Simulation summary

## one Ta atom on free-standing monolayer h-BN with a single B vacancy
rev-vdW-DF2 on r2SCAN+rVV10 geometries results
remark: not checked against measurements; assumes that the spin changes freely; leaving the opening costs more
penetration barrier through the sheet from the landing site: 1.16 eV

## one Li atom on defect-free freestanding single-layer 1H-MoS2
rev-vdW-DF2 on r2SCAN+rVV10 geometries results
remark: not checked against measurements
penetration barrier through the sheet from the landing site: 4.39 eV

## single Na atom on suspended single-layer GaS with one V_S in the top face
rev-vdW-DF2 on r2SCAN+rVV10 geometries results
remark: not checked against measurements
ΔE‡ for downward passage through the sheet, relative to the landing site on the upper face: 2.95 eV
E_b(bottom→top) through the sheet, referenced to the landing site: 3.15 eV

## Ni adatom on a free-standing 1H-MoS2 monolayer with a single top-side S vacancy, biaxially stretched by 2%
r2SCAN+rVV10 results
remark: not checked against measurements
ΔE‡ for downward passage through the sheet, relative to the landing site on the upper face: 3.10 eV
E_b(bottom→top) through the sheet, referenced to the landing site: 2.14 eV

## 1H-TaS2 monolayer, free-standing, with one top-side S point vacancy and one Ca atom
RPBE on rev-vdW-DF2 geometries results
remark: not checked against measurements
ΔE‡ for downward passage through the sheet, relative to the landing site on the upper face: 4.15 eV
E_b(bottom→top) through the sheet, referenced to the landing site: 4.14 eV

## one Au atom on free-standing monolayer 1H-WS2 with two neighbouring empty S columns
rev-vdW-DF2 on r2SCAN+rVV10 geometries results
remark: not checked against measurements
penetration barrier through the sheet from the landing site: 3.14 eV

## one calcium atom on free-standing graphene with a six-atom hole (one ring) whose 6 rim atoms each carry one hydrogen atom
HSE06+rVV10 on r2SCAN+rVV10 geometries results
remark: not checked against measurements
penetration barrier through the sheet from the landing site: 1.71 eV

## Ir adatom on a free-standing 1H-MoS2 monolayer with a single top-side S vacancy, biaxially stretched by 4%
rev-vdW-DF2 on r2SCAN+rVV10 geometries results
remark: not checked against measurements; leaving the opening costs more
ΔE‡ for downward passage through the sheet, relative to the landing site on the upper face: 2.44 eV
E_b(bottom→top) through the sheet, referenced to the landing site: 2.44 eV

## single Cu adatom on freestanding 1H-MoS2 monolayer with a vertical O_S + O_S substitutional pair
HSE06+rVV10 on r2SCAN+rVV10 geometries results
remark: not checked against measurements
penetration barrier through the sheet from the landing site: 3.81 eV

## individual Li atom on a free-standing 1H-WSe2 membrane with a single-atom W vacancy
RPBE on r2SCAN+rVV10 geometries results
remark: not checked against measurements; a trap on the path costs more to leave; from below, a trap on the path costs more to leave; leaving the opening costs more
ΔE‡ for downward passage through the sheet, relative to the landing site on the upper face: 0.03 eV
E_b(bottom→top) through the sheet, referenced to the landing site: 0.03 eV

## single Hf atom on freestanding graphene with a V3 defect
r2SCAN+rVV10 results
remark: not checked against measurements; leaving the opening costs more
penetration barrier through the sheet from the landing site: 0.02 eV

## Zn single atom + V_S(top) + V_S(bottom), same column, in free-standing 1H-NbS2 monolayer
r2SCAN+rVV10 on rev-vdW-DF2 geometries results
remark: not checked against measurements; noisy, as this method makes the sheet falsely magnetic
penetration barrier through the sheet from the landing site: 1.77 eV